compound; symmetry; system; functional; remark; result
Li4Fe3Cr3Nb2O16; Cm, monoclinic; -; r2SCAN+U; -; "shear modulus 75 GPa; Young's modulus 193 GPa"
Fe5Ga3 intermetallic; Cmmm, orthorhombic; (221) facet; r2SCAN; on (221), next to Fe; energy of H2's fragments side by side in r2SCAN -1.58 eV
zinc scandium aluminum oxide (ZnScAlO4); Cmcm, orthorhombic; (130) facet; r2SCAN; -; surface energy 1.3 J/m2
Pd23AuSb12Te12; R3, rhombohedral; -; r2SCAN; -; bulk modulus 107 GPa
Ag6In; C2/m; (31-1) surface; r2SCAN; on (31−1), nearest to Ag; "barrier to splitting gaseous H2 in r2SCAN 1.112 eV; transition-state energy for splitting H2 in r2SCAN 1.11 eV; energy of H2's fragments side by side in r2SCAN 0.21 eV"
zirconium telluride (ZrTe5); Cmcm, orthorhombic; -; rev-vdW-DF2; -; formation energy -0.5 eV/atom
scandium sulfide (Sc2S3); Fddd, orthorhombic; -; r2SCAN+rVV10; -; volume 21 Å³/atom
V2Ru3In intermetallic; P-3m1, trigonal; -; r2SCAN; -; net magnetic moment 0.2 μB/atom